DFT results

B3LYP-D4/C-PCM with 12 explicit outer waters gives [Sc(C6H5O7)(H2O)4](aq) (pentagonal bipyramidal, singlet, ligand bound by 1 alcohol O and 2 carboxyl O, protonated at carboxyl O; ligand, in any protonation state: citrate) an average bond distance between Sc and the ligand's alcohol O of 2.074 Å, a mean Sc–O_carboxyl distance of 2.184 Å, an average Sc–OH₂ bond length of 2.208 Å, a number of H-bonds donated to outer-shell waters of 7 and a no. of H-bonds accepted from outer H₂O of 7.